DFT results

The recoil ejection of Zn from the surface of bare a-InGaZnO$_{4}$ (1.16 nm² slab at 0 K, Zn launched at 11.84 eV along the outward normal from 1.55 Å below the top atom, 3 bonds to substrate O, single run) was studied in r²SCAN molecular dynamics (remark: a learned potential made the glass), where its backward pull on the Zn atom 83.82 fs into the trajectory equals 1.20 eV/Å, its backward pull on the Zn atom 104.82 fs into the trajectory equals 0.71 eV/Å and its backward pull on the Zn atom 128.82 fs into the trajectory equals 0.32 eV/Å.